Computed values

formula  case  method  remark  thermochemical threshold energy at 0 K [eV]
reaction C2F5CH2OH(g) + e⁻ → C2F5⁻(g) + CH2OH(g)  parent molecule: 2,2,3,3,3-pentafluoro-1-propanol  ωB97M-V//ωB97X-D3(BJ)  not checked against measurements  2.01